DFT results

When decohesion between adjacent (010) planes in Cu3Sn [#59] (D0_a, a longest, c intermediate, b shortest) is calculated with r²SCAN (remark: this method missed its lab check; leaves out plastic flow and lattice trapping), the ideally brittle (Griffith) mode I toughness, minimised over crack front orientation is 0.57 MPa m^0.5 and the Griffith fracture toughness K_Ic (max. over crack front orientations) is 0.60 MPa m^0.5.
When decohesion between adjacent (10-11) planes in aluminum nitride (AlN) [#186] (wurtzite phase) is calculated with r²SCAN (remark: this method missed its lab check; may depend on the slab's thickness; leaves out plastic flow and lattice trapping), the Griffith critical stress intensity factor K_Ic is 1.56 MPa m^0.5.